DFT results

Formula	Space group	Method	Shear modulus [GPa]	Young's modulus [GPa]
Hf2N3H2	C2/m, #12	r2SCAN+D4	104	261
Pd5Au3InSn	C2/m, #12	r2SCAN	47	129
LiNi3O4	Pm-3m	r2SCAN	107	274
LiLaPd6B	F-43m	PBEsol	50	134
Ag4ZrSnS6	P3, #143	r2SCAN	19	52
PdSbAs	P213	r2SCAN	47	123
CsTi7Bi3	P-3m1, #164	r2SCAN+rVV10	18	49
HoErOsB6	Pbam	r2SCAN+rVV10	212	485
ScHfPd2	Fm-3m	r2SCAN	34	95
Pt4Zn5	I4/mmm	r2SCAN	24	70
Ti3SiB5	Cmcm, #63	r2SCAN	213	490
CuHgAlTe3	C2221, #20	r2SCAN+rVV10	21	55
SrV2As2O8	P4bm, #100	r2SCAN+U	22	57
MgNiPt5Au3	C2/m	r2SCAN	48	132
Cu2V2O7	Cmcm	r2SCAN+U+rVV10	35	90
Hf3NbC4	P63/mmc, #194	r2SCAN	193	465